Calculated properties

crystal	symmetry	case	theory	remark	result	expt.
Sn2SSe2Te	Imm2	antimony replacing tin (Sb_{Sn}) (next to 1 S, 3 Se and 2 Te), sublattice concentration 1/12	MS1	-	near-Fermi-level density of states (DOS, window half-width ≈ 0.4 eV) 0.177 states/eV per atom	-
BaAgBiSe3	P2_1/m	-	WC	-	electron effective mass m* 0.27 m_e	-
IrCoGa2	Fm-3m	neutral interstitial hydrogen (H_{i}), 32 atoms per supercell, pure elements as reference	PET-OMat-S (machine-learned potential)	-	ΔEf 0.99 eV	-
Pd2BiTe3	P-3m1	selenium replacing tellurium (Se_{Te}), sublattice concentration 1/18	DFT (PBEsol)	-	near-Fermi-level density of states (DOS, window half-width ≈ 0.4 eV) 0.480 states/eV per atom	-
Ba2AuP	Fm-3m	(110) face, 16.5 Å thick film	DFT-LDA	-	EA 2.90 eV	-
Cr4GeSe8	F-43m	neutral selenium vacancy defect (Vac_{Se}) (3-fold site), simulation box of 26 atoms	HSE06 hybrid DFT	-	near-Fermi-level density of states (DOS, window half-width ≈ 0.4 eV) 0.106 states/eV per atom; spin polarization ratio near the Fermi energy 30.26 %; total spin moment per cell 24.89 μB; highest spin magnetic moment among all atomic sites 3.406 μB	-
Mg5TiIr6	Immm	-	PET-OMAD-S (machine-learned potential)	without LO-TO splitting	top zone-centre optical mode 354 cm^-1	-
TiO2-II	-	-	HSE06 hybrid DFT	-	calculated direct band gap 4.296 eV	TiO2 (anatase, I41/amd): smallest direct gap = 3.5 eV
Co2B	I4/mcm	Sc substituting for Co, 1 in 16	r2SCAN meta-GGA	-	ΔE_sub 0.24 eV	-
Nb2VAu	P4/mmm	-	DFT (PBEsol)	-	bulk modulus K 193 GPa	-
VTaC2	C2/m	(100) face, 6.5 Å thick film	DFT (PBEsol)	-	electron work function 3.82 eV	-
La3Pt2Cu4	C2/m	(110) face, 7.9 Å thick film	DFT (PBEsol)	-	near-Fermi-level density of states (DOS, window half-width ≈ 0.2 eV) 0.626 states/eV per atom	-
InSn3	I4/mmm	(100) surface, 7.0 Å film	DFT (PBEsol)	-	calculated electronic band gap 0.00 eV	-
Ru3Pt2	I4/mmm	neutral platinum vacancy defect (Vac_{Pt}), 25-atom supercell, Pt-rich conditions	DFT (PBEsol)	-	ΔEf 2.46 eV	-
MgPtAu6	C2/m	neutral Mg vacancy, 32-atom cell	AM05	-	near-Fermi-level density of states (DOS, window half-width ≈ 0.4 eV) 0.338 states/eV per atom	-
scheelite-type BaWO4	I41/a	Zr substituting for W, 1 in 8	r2SCAN meta-GGA	-	a 5.676 Å; c-axis length 12.62 Å; average distance from the impurity site to the 4 nearest atoms 1.973 Å; relative change in volume per atom 0.673 %	-
Pd2Au3AgIn3	P-62m	-	r2SCAN meta-GGA	-	a 7.909 Å; c-axis length 3.009 Å	-
LN-type ZnTiO3	-	calcium replacing titanium (Ca_{Ti}), sublattice concentration 1/8	r2SCAN+rVV10	-	calculated widest DOS gap near the Fermi level EF 2.978 eV; calculated HOMO-LUMO energy gap ΔEHL 0.000 eV	undoped ZnTiO3 (R-3): band gap = 3.1 eV
In2HfO5	-	(001)-oriented slab, approximately 11 Å thick, indexed in the unit cell of the ordered structure	TASK	-	calculated direct band gap 3.640 eV	-
ordered MoS0.5Te1.5	C2/m	two-dimensional structure, 2L	r2SCAN meta-GGA	-	EA 3.74 eV	-
HfNb5C4	C2/m	(100) face, 19.9 Å thick film	DFT (PBEsol)	-	electron work function 4.22 eV	-
ordered In0.75Al0.25As	P-4m2	neutral arsenic vacancy defect (Vac_{As}) (next to 2 Al and 2 In), 32 atoms per supercell, pure elements as reference	r2SCAN meta-GGA	-	ΔEf 3.52 eV	-
ordered Cd0.625Hg0.375Te	P-4	neutral cadmium vacancy defect (Vac_{Cd}) (site 2 of 4), simulation box of 32 atoms	r2SCAN+rVV10	-	calculated widest DOS gap near the Fermi level EF 0.648 eV; calculated HOMO-LUMO energy gap ΔEHL 0.000 eV	-
AcHO2	P2_1	(100) face, 8.5 Å thick film	r2SCAN meta-GGA	-	surface energy γ 0.56 J/m²	-
Hf5Se4	I4/m	-	HSE12	-	calculated electronic band gap 0.00 eV	-
Ca4PoTe3	Pm-3m	-	DFT (PBEsol)	-	bulk modulus K 39 GPa	-
FrYO2	P6_3/mmc	-	DFT (PBEsol)	-	lowest ω_opt(Γ) (< 0 if imaginary) 33.82 cm^-1	-
Ru7Co	P-6m2	(11-20) face, 6.7 Å thick film	DFT-LDA	-	net spin moment 0.14 μB per atom	-
BaNi2Ge	R-3m	-	HSE06 hybrid DFT	doubtful: it includes the strain energy of another functional's geometry	E_f -0.39 eV/atom	-
ordered FrCl0.4I0.6	C2/m	-	HSE06 hybrid DFT	-	calculated electronic band gap 4.49 eV	-
CsRb4CuSb2	R-3m	-	optB88-vdW	-	average volume per atom 39.5 Å^3/atom	-
PbSeO4	P2_1/c	neutral oxygen vacancy defect (Vac_{O}) (site 3 of 4), 24 atoms per supercell, pure elements as reference	r2SCAN meta-GGA	-	ΔEf 1.08 eV	-